formula  system  method  remark  formation energy (against Ir(cod)Cp(g)) [eV]  formation energy with Ir(s), CH4(g) and H2(g) as reference states [eV]
Ir(cod)Cp adsorbed on Ir(211)  cod: 1,5-cyclooctadiene  rev-vdW-DF2  this method missed its lab check; an adsorbate's ring lies on the surface, and has nearly left its metal  -3.99  10.34